{"formula": "gas-phase dissociative ionization e⁻ + C6H5I → C6H4I⁺ (SMILES Ic1[c]cccc1) + H + 2 e⁻", "case": "parent molecule: iodobenzene", "xc": "r²SCAN-D4//ωB97X-D3(BJ)", "0 K thermochemical threshold energy [eV]": 12.95}
{"formula": "the gas-phase dissociative ionization e⁻ + SiMe2(NCO) → SiMe(NCO) + CH3⁺ + 2 e⁻", "xc": "r²SCAN-D4//ωB97X-D3(BJ)", "remark": "not checked against measurements", "0 K thermochemical threshold energy [eV]": 12.67}